When an O atom (bonded to 2 Ga; 3.48 Å from the defect) at interstitial H (charge -1; as H on metal; nearest metals Zn at 1.6 Å, Zn at 1.7 Å, In at 3.2 Å, In at 3.4 Å and Zn at 3.4 Å) in a-InGaZnO₄ at a low density of 5.53 g/cm³ is calculated with LAK on r2SCAN geometries (remark: such values missed their lab check; a learned potential made the glass; usually not the lowest form at this charge), the C_Q(¹⁷O) is 4.54 MHz.